Calculations on the aqueous cleavage of the Si-O bond of SiH(SiH3)2-OH (a cluster model of silicon) by HF2⁻ (3 further explicit waters, etchant at 1 mol/L, associative path) with PBE0-D3(BJ)/SMD//B3LYP-D4 (remark: this method missed its lab check) yield a G(reactant complex) − G(separated reactants) at 25 °C of 18.8 kJ/mol, a G_rel of the 1st TS (Si–F formation with 2-fold H transfer, 25 °C, separated reactants as reference) of 56.3 kJ/mol, a ΔG(separated reactants → intermediate adduct) at 25 °C of 40.2 kJ/mol, a ΔG(separated reactants → TS2) for Si–O bond cleavage with 2 transfers of H at 25 °C of 48.5 kJ/mol and a Gibbs energy ΔG of the post-reactive complex relative to the reactants at infinite separation (25 °C) of 12.4 kJ/mol.
Calculations on the aqueous cleavage of the Ga-N bond of Ga(OH)2(H2O)-NHGa(OH)2(H2O) (a cluster model of GaN) by acid hydrolysis with H3O⁺ (3 further explicit waters, etchant at 1 mol/L, hydrolysis) with PBE0-D3(BJ)/SMD//B3LYP-D4 (remark: this method missed its lab check; includes the metal's uptake of water; the metal may hold too few waters; forms with a further bridge, which can be much lower, were left out) yield a G(reactant complex) − G(separated reactants) at 25 °C of -24.3 kJ/mol, an activation free energy ΔG‡ for breaking the Ga-N bond at 25 °C (referenced to infinitely separated reactants) of 35.9 kJ/mol and a Gibbs energy ΔG of the post-reactive complex relative to the reactants at infinite separation (25 °C) of -53.8 kJ/mol.
Calculations on Si–O bond cleavage by aqueous F⁻ in the low-k organosilicate cluster model Si(CH3)2(OH)-OH (3 further explicit waters, etchant at 1 mol/L, associative path) with ωB97M-V/C-PCM//B3LYP-D4 (remark: this method missed its lab check) yield a G(reactant complex) − G(separated reactants) at 25 °C of 17.2 kJ/mol, a G_rel of the 1st TS (forming Si–F bond, 25 °C, zero at separated reactants) of 75.5 kJ/mol, a ΔG(separated reactants → intermediate adduct) at 25 °C of 57.4 kJ/mol, a ΔG_TS2 relative to the free reactants (Si-O breaking, T = 25 °C) of 89.0 kJ/mol and a Gibbs energy ΔG of the post-reactive complex relative to the reactants at infinite separation (25 °C) of 28.5 kJ/mol.
Calculations on the wet chemical oxidation of the Si-Si bond in silicon (cluster model SiH2(OH)-SiH(SiH3)2) by aqueous HO2⁻ (3 further explicit waters, etchant at 1 mol/L, multistep oxidation) with PBE0-D3(BJ)/SMD//B3LYP-D4 (remark: this method missed its lab check) yield a G(reactant complex) − G(separated reactants) at 25 °C of -15.4 kJ/mol, a G_rel of the 1st TS (forming Si–O bond, 25 °C, zero at separated reactants) of 23.4 kJ/mol, a ΔG(separated reactants → intermediate adduct) at 25 °C of 1.7 kJ/mol, a ΔG(TS2) vs. separated reactants (Si–O formation, Si–Si and O–O scission, H transfer, 25 °C) of 2.2 kJ/mol and a Gibbs energy ΔG of the post-reactive complex relative to the reactants at infinite separation (25 °C) of -500.3 kJ/mol.
Calculations on the aqueous cleavage of the In-P bond of In(OH)2(H2O)-PH2 (a cluster model of InP) by acid hydrolysis with H3O⁺ (3 further explicit waters, etchant at 1 mol/L, hydrolysis) with PBE0-D3(BJ)/SMD//B3LYP-D4 (remark: this method missed its lab check; includes the metal's uptake of water; the metal may hold too few waters) yield a G(reactant complex) − G(separated reactants) at 25 °C of -35.7 kJ/mol, a Gibbs energy at 25 °C of the hydrogen-transfer transition state TS1 with respect to the infinitely separated reactants of 44.5 kJ/mol, a ΔG of INT relative to isolated reactants at 25 °C (bond uncleaved, no new non-water ligand on the metal) of 4.0 kJ/mol, a ΔG_TS2 relative to the free reactants (In-P breaking, T = 25 °C) of 22.4 kJ/mol and a Gibbs energy ΔG of the post-reactive complex relative to the reactants at infinite separation (25 °C) of 13.8 kJ/mol.
With DLPNO-CCSD(T)/CBS//B3LYP-D4 plus ωB97M-V/SMD solvation, we obtain for HF attack on a SiF3-GeH3 cluster representing SiGe with Si–Ge bond rupture in aqueous medium (3 further explicit waters, etchant at 1 mol/L, associative path) (remark: this method missed its lab check) a G(reactant complex) − G(separated reactants) at 25 °C of 36.5 kJ/mol, a G_rel of the 1st TS (Si–F formation with 2-fold H transfer, 25 °C, separated reactants as reference) of 46.9 kJ/mol, a ΔG for forming the first intermediate, an adduct, from the separate reactants at 25 °C of 15.5 kJ/mol, a ΔG_TS2 relative to the free reactants (Si-Ge breaking, T = 25 °C) of 93.4 kJ/mol, a free energy of intermediate 2, with the bond cleaved and a new group on the centre, relative to the isolated reactants at 25 °C of 70.6 kJ/mol and a Gibbs free energy of the third transition state (Si–O bond formation with 2 H transfers) relative to the separated reactants at 25 °C of 80.4 kJ/mol.
With PBE0-D3(BJ)/SMD//B3LYP-D4, we obtain for the wet-etch reaction in which aqueous F⁻ breaks the Si-Si bond of silicon modeled as a SiH2(OH)-Si(SiH3)3 cluster (3 further explicit waters, etchant at 1 mol/L, associative path) (remark: this method missed its lab check) a G(reactant complex) − G(separated reactants) at 25 °C of 14.7 kJ/mol, a G_rel of the 1st TS (forming Si–F bond, 25 °C, zero at separated reactants) of 39.5 kJ/mol, a ΔG for forming the first intermediate, an adduct, from the separate reactants at 25 °C of 35.1 kJ/mol, a G_rel of the second TS (Si–Si bond rupture, 25 °C, zero at the isolated reactants) of 49.4 kJ/mol, a free energy of intermediate 2, with the bond cleaved and a new group on the centre, relative to the isolated reactants at 25 °C of 12.9 kJ/mol and a Gibbs free energy change at 25 °C from the isolated reactants to the third transition state (transfer of hydrogen) of 22.4 kJ/mol.
Calculations on the aqueous cleavage of the P-O bond of [P(O)(OH)2-OP(O)2(OH)]⁻ by water (3 further explicit waters, in pure water, direct path with no adduct) with ωB97M-V/C-PCM//B3LYP-D4 (remark: this method missed its lab check) yield a G(reactant complex) − G(separated reactants) at 25 °C of -18.2 kJ/mol, a Gibbs energy of the transition state relative to the separated reactants (P-O forms and P-O breaks, 25 °C) of 112.2 kJ/mol and a Gibbs energy ΔG of the post-reactive complex relative to the reactants at infinite separation (25 °C) of -41.1 kJ/mol.
With ωB97M-V/C-PCM//B3LYP-D4, we obtain for the aqueous cleavage of the Si-O bond of SiH-O at a corner of the cage Si4O6, whose other corners bear H (a cluster model of hydrogen silsesquioxane) by HF (3 further explicit waters, etchant at 1 mol/L, associative path) (remark: this method missed its lab check) a G(reactant complex) − G(separated reactants) at 25 °C of 36.3 kJ/mol, a relative Gibbs energy of TS1 (Si-F bond forming and H transfer, 25 °C, separated reactants taken as zero) of 42.9 kJ/mol, a ΔG(separated reactants → intermediate adduct) at 25 °C of 38.1 kJ/mol and a Gibbs energy ΔG of the post-reactive complex relative to the reactants at infinite separation (25 °C) of -51.3 kJ/mol.
With ωB97M-V/C-PCM//B3LYP-D4, we obtain for the aqueous cleavage of the Si-As bond of Si(OH)3-AsH2 (a cluster model of arsenic-doped silicon) by water (3 further explicit waters, in pure water, associative path) (remark: this method missed its lab check) a G(reactant complex) − G(separated reactants) at 25 °C of 10.6 kJ/mol, a ΔG for forming the first intermediate, an adduct, from the separate reactants at 25 °C of 59.4 kJ/mol, a ΔG_TS2 relative to the free reactants (Si-As breaking, T = 25 °C) of 72.8 kJ/mol, a free energy of intermediate 2, with the bond cleaved and a new group on the centre, relative to the isolated reactants at 25 °C of 63.7 kJ/mol and a Gibbs energy ΔG of the post-reactive complex relative to the reactants at infinite separation (25 °C) of -61.9 kJ/mol.
With LC-ωPBE-D3(BJ)/SMD//B3LYP-D4, we obtain for Si–O scission in Si(OH)3-OH by H2F3⁻(aq) (3 further explicit waters, etchant at 1 mol/L, associative path) (remark: this method missed its lab check) a G(reactant complex) − G(separated reactants) at 25 °C of 18.8 kJ/mol, a relative Gibbs energy of TS1 (Si-F bond forming and H transfer, 25 °C, separated reactants taken as zero) of 54.7 kJ/mol, a ΔG(separated reactants → intermediate adduct) at 25 °C of 24.7 kJ/mol, a ΔG_TS2 relative to the free reactants (Si-O breaking, T = 25 °C) of 32.0 kJ/mol and a Gibbs energy ΔG of the post-reactive complex relative to the reactants at infinite separation (25 °C) of -3.3 kJ/mol.
Calculations on the aqueous cleavage of the Si-O bond of SiF2-O in the ring SiF2O(SiH2O)4 (a cluster model of SiO2) by water (helped by H3PO4) (3 further explicit waters, etchant at 1 mol/L, associative path) with PBE0-D3(BJ)/SMD//B3LYP-D4 (remark: this method missed its lab check) yield a G(reactant complex) − G(separated reactants) at 25 °C of 23.5 kJ/mol, a relative Gibbs energy of TS1 (Si-O bond forming and H transfer, 25 °C, separated reactants taken as zero) of 49.6 kJ/mol, a ΔG for forming the first intermediate, an adduct, from the separate reactants at 25 °C of 44.3 kJ/mol, a Gibbs free energy of the second intermediate (adduct) relative to the separated reactants at 25 °C of 42.0 kJ/mol, a Gibbs free energy change from the isolated reactants to transition state 3 (silicon–oxygen bond scission) at 25 °C of 57.6 kJ/mol and a Gibbs energy ΔG of the post-reactive complex relative to the reactants at infinite separation (25 °C) of 15.8 kJ/mol.
Calculations on the aqueous cleavage of the Al-O bond of [Al(OH)(H2O)4-OH2]²⁺ by water (3 further explicit waters, in pure water, water exchange) with r2SCAN-D4/SMD//B3LYP-D4 (remark: this method missed its lab check; continuum solvation is poor at so high a charge) yield a G(reactant complex) − G(separated reactants) at 25 °C of -31.3 kJ/mol, an activation free energy ΔG‡ for breaking the Al-O bond at 25 °C (referenced to infinitely separated reactants) of 3.9 kJ/mol and a Gibbs energy ΔG of the post-reactive complex relative to the reactants at infinite separation (25 °C) of -33.9 kJ/mol.
With ωB97M-V/C-PCM//B3LYP-D4, we obtain for Si nitride Si-N bond cleavage by F⁻ (SiF3-NH2 cluster, water as solvent) (3 further explicit waters, etchant at 1 mol/L, associative path) (remark: this method missed its lab check) a G(reactant complex) − G(separated reactants) at 25 °C of 37.4 kJ/mol, a ΔG for forming the first intermediate, an adduct, from the separate reactants at 25 °C of -31.9 kJ/mol, a ΔG of TS2 vs. separated reactants (Si–O formation, 25 °C) of 6.3 kJ/mol, a Gibbs free energy of the second intermediate (adduct) relative to the separated reactants at 25 °C of 3.7 kJ/mol, a Gibbs free energy of the third intermediate (adduct) relative to the separated reactants at 25 °C of -75.6 kJ/mol and a ΔG‡ of TS4 (Si–N bond scission) measured from the separated reactants at 25 °C of -44.3 kJ/mol.
Calculations on the cleavage of the Si–Si bond in the Si cluster model Si(SiH3)F2-SiH3 by NH3 in water (3 further explicit waters, etchant at 1 mol/L, associative path) with DLPNO-CCSD(T)/CBS//B3LYP-D4 plus ωB97M-V/SMD solvation (remark: this method missed its lab check) yield a G(reactant complex) − G(separated reactants) at 25 °C of 30.4 kJ/mol, a Gibbs energy of the first transition state relative to the separated reactants (Si-N forms and Si-O forms, 25 °C) of 74.0 kJ/mol, a ΔG for forming the first intermediate, an adduct, from the separate reactants at 25 °C of 49.5 kJ/mol, a G_rel of the second TS (Si–Si bond rupture, 25 °C, zero at the isolated reactants) of 107.1 kJ/mol, a free energy of intermediate 2, with the bond cleaved and a new group on the centre, relative to the isolated reactants at 25 °C of 96.5 kJ/mol and a Gibbs energy ΔG of the post-reactive complex relative to the reactants at infinite separation (25 °C) of -96.0 kJ/mol.
Calculations on the aqueous cleavage of the Si-Ge bond of Si(SiH3)2(OH)-GeH3 (a cluster model of SiGe) by F⁻ (3 further explicit waters, etchant at 1 mol/L, associative path) with LC-ωPBE-D3(BJ)/SMD//B3LYP-D4 (remark: this method missed its lab check) yield a G(reactant complex) − G(separated reactants) at 25 °C of 19.4 kJ/mol, a G_rel of the 1st TS (forming Si–F bond, 25 °C, zero at separated reactants) of 56.6 kJ/mol, a ΔG for forming the first intermediate, an adduct, from the separate reactants at 25 °C of 40.4 kJ/mol, a free energy of intermediate 2, with the bond cleaved and a new group on the centre, relative to the isolated reactants at 25 °C of 50.3 kJ/mol, a Gibbs free energy change at 25 °C from the isolated reactants to the third transition state (transfer of hydrogen) of 65.8 kJ/mol and a Gibbs energy ΔG of the post-reactive complex relative to the reactants at infinite separation (25 °C) of -27.0 kJ/mol.